r²SCAN gives Mg2Pd2Ga3 in C2/m a Pd 4d partial density of states at the Fermi level per eV per Pd atom of 0.12, a Ga 4s partial density of states at the Fermi level per eV per Ga atom of 0.044 and a Ga 4p partial density of states at the Fermi level per eV per Ga atom of 0.32.
r²SCAN gives the Zr-W-Mn compound ZrWMn in Imma a Zr 4d partial density of states at the Fermi level per eV per Zr atom of 0.47, a W 5d partial density of states at the Fermi level per eV per W atom of 0.39 and a Mn 3d partial density of states at the Fermi level per eV per Mn atom of 0.47.
r²SCAN predicts that the Sc-Pt-Zn compound Sc₂Pt₅Zn in Pbam has a Sc 3d partial density of states at the Fermi level per eV per Sc atom of 0.060, a Pt 5d partial density of states at the Fermi level per eV per Pt atom of 0.036 and a Zn 3d partial density of states at the Fermi level per eV per Zn atom of 0.003.
r²SCAN gives the Ni-Rh-Ir compound NiRh₃Ir₁₂ in P4/mmm a Ni 3d partial density of states at the Fermi level per eV per Ni atom of 0.90, a Rh 4d partial density of states at the Fermi level per eV per Rh atom of 0.83 and an Ir 5d partial density of states at the Fermi level per eV per Ir atom of 0.92.
r²SCAN predicts that the Ca-La-Rh-Ga compound CaLa₂Rh₄Ga₃ in P-4m2 has a Ca 3d partial density of states at the Fermi level per eV per Ca atom of 0.23, a La 5d partial density of states at the Fermi level per eV per La atom of 0.55, a La 4f partial density of states at the Fermi level per eV per La atom of 0.063, a Rh 4d partial density of states at the Fermi level per eV per Rh atom of 0.31, a Ga 4s partial density of states at the Fermi level per eV per Ga atom of 0.053 and a Ga 4p partial density of states at the Fermi level per eV per Ga atom of 0.43.
r²SCAN predicts that Th₃Ni₄Si₄ (thorium nickel silicide) in Immm has a Th 6d partial density of states at the Fermi level per eV per Th atom of 0.69, a Th 5f partial density of states at the Fermi level per eV per Th atom of 0.17, a Ni 3d partial density of states at the Fermi level per eV per Ni atom of 0.55 and a Si 3p partial density of states at the Fermi level per eV per Si atom of 0.31.
r2SCAN+rVV10 predicts that La₄CoBiSb (lanthanum cobalt bismuth antimonide) in Cmcm has a La 5d partial density of states at the Fermi level per eV per La atom of 0.95, a La 4f partial density of states at the Fermi level per eV per La atom of 0.092, a Co 3d partial density of states at the Fermi level per eV per Co atom of 0.24, a Bi 6s partial density of states at the Fermi level per eV per Bi atom of 0.006, a Bi 6p partial density of states at the Fermi level per eV per Bi atom of 0.10 and a Sb 5s partial density of states at the Fermi level per eV per Sb atom of 0.006.
r²SCAN predicts that Ni₁₄GaAs (nickel gallium arsenide) in P4/mmm has a Ni 3d partial density of states at the Fermi level per eV per Ni atom of 1.24, a Ga 4s partial density of states at the Fermi level per eV per Ga atom of 0.077, a Ga 4p partial density of states at the Fermi level per eV per Ga atom of 0.20, an As 4s partial density of states at the Fermi level per eV per As atom of 0.065 and an As 4p partial density of states at the Fermi level per eV per As atom of 0.25.
r²SCAN predicts that the Li-Zn compound Li₃Zn₂ in R-3m has a Zn 3d partial density of states at the Fermi level per eV per Zn atom of 0.005.
r²SCAN predicts that PtCrTiO₆ (platinum chromium titanium oxide) in P4₂nm has a Pt 5d partial density of states at the Fermi level per eV per Pt atom of 0.022, a Cr 3d partial density of states at the Fermi level per eV per Cr atom of 0.13, a Ti 3d partial density of states at the Fermi level per eV per Ti atom of 0.010 and an O 2p partial density of states at the Fermi level per eV per O atom of 0.019.
r2SCAN+rVV10 predicts that NpPo in R-3m has a Np 6d partial density of states at the Fermi level per eV per Np atom of 0.81, a Np 5f partial density of states at the Fermi level per eV per Np atom of 0.86 and a Po 6p partial density of states at the Fermi level per eV per Po atom of 0.073.
r²SCAN predicts that the Ca-Pt-Ag compound Ca₂Pt₂Ag in C2/c has a Ca 3d partial density of states at the Fermi level per eV per Ca atom of 0.19, a Pt 5d partial density of states at the Fermi level per eV per Pt atom of 0.15 and an Ag 4d partial density of states at the Fermi level per eV per Ag atom of 0.044.
r²SCAN predicts that SrCdInGa2 in I-4m2 has a Sr 4d partial density of states at the Fermi level per eV per Sr atom of 0.27, a Cd 4d partial density of states at the Fermi level per eV per Cd atom of 0.011, an In 5s partial density of states at the Fermi level per eV per In atom of 0.048, an In 5p partial density of states at the Fermi level per eV per In atom of 0.14, a Ga 4s partial density of states at the Fermi level per eV per Ga atom of 0.023 and a Ga 4p partial density of states at the Fermi level per eV per Ga atom of 0.26.
r²SCAN predicts that U₂Rh₃Si₅ (uranium rhodium silicide) in Ibam has a U 6d partial density of states at the Fermi level per eV per U atom of 0.41, a U 5f partial density of states at the Fermi level per eV per U atom of 1.40, a Rh 4d partial density of states at the Fermi level per eV per Rh atom of 0.46 and a Si 3p partial density of states at the Fermi level per eV per Si atom of 0.18.
r²SCAN gives Y₂RuRh₃Si₄ (yttrium ruthenium rhodium silicide) in P-4m2 an Y 4d partial density of states at the Fermi level per eV per Y atom of 0.49, a Ru 4d partial density of states at the Fermi level per eV per Ru atom of 0.44, a Rh 4d partial density of states at the Fermi level per eV per Rh atom of 0.35 and a Si 3p partial density of states at the Fermi level per eV per Si atom of 0.18.
r²SCAN predicts that the La-Rh-Pd-Sn compound LaRhPdSn in P-3m1 has a La 5d partial density of states at the Fermi level per eV per La atom of 0.61, a La 4f partial density of states at the Fermi level per eV per La atom of 0.066, a Rh 4d partial density of states at the Fermi level per eV per Rh atom of 0.43, a Pd 4d partial density of states at the Fermi level per eV per Pd atom of 0.31, a Sn 5s partial density of states at the Fermi level per eV per Sn atom of 0.027 and a Sn 5p partial density of states at the Fermi level per eV per Sn atom of 0.76.
r²SCAN gives the Lu-Sc-In compound LuScIn in P6₃/mmc a Lu 5d partial density of states at the Fermi level per eV per Lu atom of 1.10, a Lu 4f partial density of states at the Fermi level per eV per Lu atom of 0.003, a Sc 3d partial density of states at the Fermi level per eV per Sc atom of 1.27, an In 5s partial density of states at the Fermi level per eV per In atom of 0.008 and an In 5p partial density of states at the Fermi level per eV per In atom of 0.19.
r²SCAN predicts that V2Rh3Zn in P4/mmm has a V 3d partial density of states at the Fermi level per eV per V atom of 1.08, a Rh 4d partial density of states at the Fermi level per eV per Rh atom of 0.36 and a Zn 3d partial density of states at the Fermi level per eV per Zn atom of 0.010.
r²SCAN predicts that NiPd4Ag2 in Cmmm has a Ni 3d partial density of states at the Fermi level per eV per Ni atom of 0.91, a Pd 4d partial density of states at the Fermi level per eV per Pd atom of 0.51 and an Ag 4d partial density of states at the Fermi level per eV per Ag atom of 0.038.
r²SCAN predicts that the Mn-Rh-Pd compound MnRhPd₁₄ in Amm2 has a Mn 3d partial density of states at the Fermi level per eV per Mn atom of 0.14, a Rh 4d partial density of states at the Fermi level per eV per Rh atom of 1.13 and a Pd 4d partial density of states at the Fermi level per eV per Pd atom of 1.02.
r2SCAN+rVV10 predicts that Ba₁₁Sb₁₀ (barium antimonide) in Immm has a Ba 5d partial density of states at the Fermi level per eV per Ba atom of 0.023, a Sb 5s partial density of states at the Fermi level per eV per Sb atom of 0.001 and a Sb 5p partial density of states at the Fermi level per eV per Sb atom of 0.029.
r²SCAN predicts that Ce₂IrPdGe₄ (cerium iridium palladium germanide) in Amm2 has a Ce 5d partial density of states at the Fermi level per eV per Ce atom of 0.46, a Ce 4f partial density of states at the Fermi level per eV per Ce atom of 0.97, an Ir 5d partial density of states at the Fermi level per eV per Ir atom of 0.38, a Pd 4d partial density of states at the Fermi level per eV per Pd atom of 0.30, a Ge 4s partial density of states at the Fermi level per eV per Ge atom of 0.057 and a Ge 4p partial density of states at the Fermi level per eV per Ge atom of 0.25.
r²SCAN gives CoZr4S8 in C2/m a Co 3d partial density of states at the Fermi level per eV per Co atom of 0.27, a Zr 4d partial density of states at the Fermi level per eV per Zr atom of 0.72 and a S 3p partial density of states at the Fermi level per eV per S atom of 0.090.
r2SCAN+rVV10 predicts that Sr4SnBiO in Cmcm has a Sr 4d partial density of states at the Fermi level per eV per Sr atom of 0.24, a Sn 5s partial density of states at the Fermi level per eV per Sn atom of 0.013, a Sn 5p partial density of states at the Fermi level per eV per Sn atom of 2.04, a Bi 6s partial density of states at the Fermi level per eV per Bi atom of 0.003, a Bi 6p partial density of states at the Fermi level per eV per Bi atom of 0.40 and an O 2p partial density of states at the Fermi level per eV per O atom of 0.028.
r²SCAN gives Hf2ZrNi9 in P4/mmm a Hf 5d partial density of states at the Fermi level per eV per Hf atom of 0.13, a Zr 4d partial density of states at the Fermi level per eV per Zr atom of 0.15 and a Ni 3d partial density of states at the Fermi level per eV per Ni atom of 0.081.
r²SCAN gives the Ca-Ru-Ga compound Ca₂RuGa₂ in Immm a Ca 3d partial density of states at the Fermi level per eV per Ca atom of 0.31, a Ru 4d partial density of states at the Fermi level per eV per Ru atom of 0.72, a Ga 4s partial density of states at the Fermi level per eV per Ga atom of 0.022 and a Ga 4p partial density of states at the Fermi level per eV per Ga atom of 0.48.
r²SCAN predicts that MgHg2 in I4/mmm has a Hg 5d partial density of states at the Fermi level per eV per Hg atom of 0.008.
r²SCAN gives Ca₂MgPd₄Ge₃ (calcium magnesium palladium germanide) in P-4m2 a Ca 3d partial density of states at the Fermi level per eV per Ca atom of 0.42, a Pd 4d partial density of states at the Fermi level per eV per Pd atom of 0.30, a Ge 4s partial density of states at the Fermi level per eV per Ge atom of 0.047 and a Ge 4p partial density of states at the Fermi level per eV per Ge atom of 0.70.
r²SCAN predicts that Pt₁₃B₂ (platinum boride) in P-1 has a Pt 5d partial density of states at the Fermi level per eV per Pt atom of 0.55 and a B 2p partial density of states at the Fermi level per eV per B atom of 0.14.
r²SCAN predicts that the Ag-Au-Zn compound AgAu₃Zn in P-1 has an Ag 4d partial density of states at the Fermi level per eV per Ag atom of 0.045, an Au 5d partial density of states at the Fermi level per eV per Au atom of 0.070 and a Zn 3d partial density of states at the Fermi level per eV per Zn atom of 0.006.
r²SCAN predicts that ScAg3In in Cmcm has a Sc 3d partial density of states at the Fermi level per eV per Sc atom of 0.66, an Ag 4d partial density of states at the Fermi level per eV per Ag atom of 0.031, an In 5s partial density of states at the Fermi level per eV per In atom of 0.021 and an In 5p partial density of states at the Fermi level per eV per In atom of 0.24.
r²SCAN predicts that NbFeB (niobium iron boride) in Pnma has a Nb 4d partial density of states at the Fermi level per eV per Nb atom of 0.31, a Fe 3d partial density of states at the Fermi level per eV per Fe atom of 0.38 and a B 2p partial density of states at the Fermi level per eV per B atom of 0.093.